DFT results

Calculations on Ta3VN4O4 (space group Cm) (+1.5% uniaxial strain along [010]) with RPBE yield an energy relative to the unstrained cell of 2.359 meV/atom and a uniaxial stress, positive in tension of 3.769 GPa.
Calculations on Si4C3Ge (space group P63mc) (-1.5% uniaxial strain along [0001]) with PET-OMat-S (machine-learned potential) yield an energy relative to the unstrained cell of 3.462 meV/atom and a uniaxial stress, positive in tension of -5.918 GPa.
With rSCAN, we obtain for Sn2SeTe (space group Cm) (+1.5% uniaxial strain along [001]) an energy relative to the unstrained cell of 0.983 meV/atom and a uniaxial stress, positive in tension of 0.714 GPa.
With DFT (PBE), we obtain for Bi1 Sb1 (space group R3m, no. 160) (biaxially strained by +4.5% in the (11-20) plane) an energy relative to the unstrained cell of 23.39 meV/atom and a mean in-plane stress, positive in tension of 2.244 GPa.
With PET-OMat-S (machine-learned potential), we obtain for Fe1 Pd1 (space group R-3m, no. 166) (biaxially strained by -1% in the (10-10) plane) an energy relative to the unstrained cell of 2.288 meV/atom and a mean in-plane stress, positive in tension of -2.678 GPa.
With DFT (PBEsol), we obtain for Nb1 Sb2 Ta1 (space group Imm2, no. 44) (+1.6% (100) biaxial strain, out-of-plane dimension fixed) an energy relative to the unstrained cell of 8.707 meV/atom and a mean in-plane stress, positive in tension of 4.400 GPa.
With PET-OMAD-S (machine-learned potential), we obtain for Sn1 Ta2 Zn1 (space group Pmmm, no. 47) (biaxially strained by -0.8% in the (001) plane) an energy relative to the unstrained cell of 1.951 meV/atom and a mean in-plane stress, positive in tension of -2.316 GPa.
Calculations on Ca2 Mg1 O6 Zn3 (space group R3, no. 146) (biaxially strained by -1% in the (0001) plane) with rigid-ion Morse (force field) yield an energy relative to the unstrained cell of 0.932 meV/atom and a mean in-plane stress, positive in tension of -1.114 GPa.
With DFT (PBEsol), we obtain for As2 Fe1 Pd1 Se2 (space group P21, no. 4) (sheared by +3% between the [100] and [010] axes) an energy relative to the unstrained cell of 3.252 meV/atom and a shear stress of 2.082 GPa.
Calculations on B-type Gd2O3 (-3.6% (001) biaxial strain, out-of-plane dimension fixed) with CHGNet 0.3.0 (machine-learned potential) yield an energy relative to the unstrained cell of 39.26 meV/atom and a mean in-plane stress, positive in tension of -12.77 GPa.
With SevenNet-0+D3(BJ) (machine-learned potential), we obtain for In4 S3 Se3 (space group P2/m, no. 10) (biaxially strained by -3% in the (001) plane) an energy relative to the unstrained cell of 14.47 meV/atom and a mean in-plane stress, positive in tension of -3.369 GPa.
With PBE+D3, we obtain for β-GaS (space group P63/mmc) (-2.25% biaxial strain in the (0001) plane) an energy relative to the unstrained cell of 10.15 meV/atom and a mean in-plane stress, positive in tension of -3.206 GPa.
Calculations on BaCaTi2O6 (space group Fm-3m) (+3% biaxial strain in the (110) plane, other dimensions held) with PET-OMAD-S (machine-learned potential) yield an energy relative to the unstrained cell of 26.50 meV/atom and a mean in-plane stress, positive in tension of 11.05 GPa.
With DFT-LDA, we obtain for S8 Sn3 Ti1 (space group R-3m, no. 166) (+3% [11-20] uniaxial strain) an energy relative to the unstrained cell of 3.706 meV/atom and a uniaxial stress, positive in tension of 1.778 GPa.
Calculations on Lu1 Mg8 Rb2 Sb8 Y1 (space group C2/m, no. 12) (biaxially strained by -2% in the (001) plane) with DFT (PBEsol) yield an energy relative to the unstrained cell of 5.775 meV/atom and a mean in-plane stress, positive in tension of -1.630 GPa.
Calculations on Al1 Ga1 Sb2 (space group Cm, no. 8) (-1.6% [001] uniaxial strain) with PET-OMAD-S (machine-learned potential) yield an energy relative to the unstrained cell of 1.414 meV/atom and a uniaxial stress, positive in tension of -0.962 GPa.
Calculations on zinc-blende CdS (space group F-43m) (+2% uniaxial strain along [111], other dimensions held) with DFT (PBE) yield an energy relative to the unstrained cell of 2.519 meV/atom and a uniaxial stress, positive in tension of 1.751 GPa.
With Tersoff (force field), we obtain for SiGe7 (space group P3m1) (-3% uniaxial strain along [0001]) an energy relative to the unstrained cell of 10.14 meV/atom and a uniaxial stress, positive in tension of -4.880 GPa.
Calculations on Co1 Fe2 Pd1 (space group P4/mmm, no. 123) (biaxially strained by -0.5% in the (001) plane) with CHGNet 0.3.0 (machine-learned potential) yield an energy relative to the unstrained cell of 0.109 meV/atom and a mean in-plane stress, positive in tension of -0.276 GPa.
Calculations on C3 N5 Nb8 (space group Pmmm, no. 47) (biaxially strained by +1% in the (001) plane) with DFT (PBE) (remark: doubtful) yield an energy relative to the unstrained cell of 2.802 meV/atom.
Calculations on S1 Se1 Sn1 (space group C2/m, no. 12) (-1% [010] uniaxial strain) with PBE+D3(BJ) yield an energy relative to the unstrained cell of 0.772 meV/atom and a uniaxial stress, positive in tension of -1.034 GPa.
Calculations on Pb2ZrSnO6 (space group Pmm2) (-0.75% uniaxial strain along [100]) with SevenNet-0 (machine-learned potential) yield an energy relative to the unstrained cell of 0.502 meV/atom and a uniaxial stress, positive in tension of -1.455 GPa.
With optB88-vdW, we obtain for Ge1 O2 Sn1 (space group P4/nmm, no. 129) (+2% [110] uniaxial strain) an energy relative to the unstrained cell of 3.656 meV/atom and a uniaxial stress, positive in tension of 3.286 GPa.
With MEAM (force field), we obtain for Fe2Mn (space group I4/mmm) (-3% uniaxial strain along [110]) an energy relative to the unstrained cell of 1.090 meV/atom and a uniaxial stress, positive in tension of -0.734 GPa.
Calculations on Bi1 In1 Ni1 Zn1 (space group P3m1, no. 156) (biaxially strained by +1.5% in the (0001) plane) with PET-MAD-S 1.6 (machine-learned potential) yield an energy relative to the unstrained cell of 3.555 meV/atom and a mean in-plane stress, positive in tension of 1.818 GPa.
Calculations on MgSiO3 (space group C2/m) (+1.5% uniaxial strain along [010]) with SevenNet-0 (machine-learned potential) yield an energy relative to the unstrained cell of 2.023 meV/atom and a uniaxial stress, positive in tension of 4.141 GPa.
Calculations on Al1 Ga3 O6 (space group Cm, no. 8) (biaxially strained by +0.8% in the (001) plane) with GFN1-xTB (tight binding) yield an energy relative to the unstrained cell of 1.093 meV/atom and a mean in-plane stress, positive in tension of 1.947 GPa.
Calculations on Al1 Ga2 P3 (space group P3m1, no. 156) (+2% [0001] uniaxial strain) with DFT (PBEsol) yield an energy relative to the unstrained cell of 3.747 meV/atom and a uniaxial stress, positive in tension of 3.053 GPa.
Calculations on willemite-II Si3N4 (space group I-43d) (-1.5% biaxial strain in the (001) plane, other dimensions held) with GFN1-xTB (tight binding) yield an energy relative to the unstrained cell of 7.210 meV/atom and a mean in-plane stress, positive in tension of -7.611 GPa.
Calculations on hcp Ti (+2.25% strain along [0001], no Poisson relaxation) with PET-OMAD-S (machine-learned potential) yield an energy relative to the unstrained cell of 4.662 meV/atom and a uniaxial stress, positive in tension of 3.952 GPa.
With DFT (PBEsol), we obtain for ZrSiS (space group P4/nmm) (+1.6% uniaxial strain along [100]) an energy relative to the unstrained cell of 2.851 meV/atom and a uniaxial stress, positive in tension of 3.582 GPa.
With DFT (PBE), we obtain for S1 Se1 Zn2 (space group P-4m2, no. 115) (+2.4% [001] uniaxial strain) an energy relative to the unstrained cell of 1.916 meV/atom and a uniaxial stress, positive in tension of 1.270 GPa.